Simulation summary

Crystal, Symmetry, Method, Result
WV6N7, R-3, PBEsol, DOS within ~0.4 eV of E_F 0.681 states/eV per atom
AlGaN2, "P3m1, #156", PBEsol+D3, B_0 200 GPa
NaAgClBr, "P3m1, #156", PET-OMat-S (machine-learned potential), softest optical mode frequency at q = 0 (negative if unstable) 23.25 1/cm
Ni3Pt2RuSi6, "P4mm, #99", PBEsol, heat of formation -0.56 eV per atom